Calculated properties

OH-terminated amorphous SiO2 (4.1 OH nm⁻²), H2 adsorbed on a full inhibitor layer of acetic acid (bound by AcOH + OH* → C2H3O2* + H2O; 3.4 per nm²), surface cell area 1.45 nm² / optB88-vdW//r2SCAN+rVV10 (remark: r2SCAN+rVV10 missed its lab check on layers' densities and losses; one patch of a glass that a learned potential made; the slab has a lower form) / molecular adsorption energy (negative if bound) -0.16 eV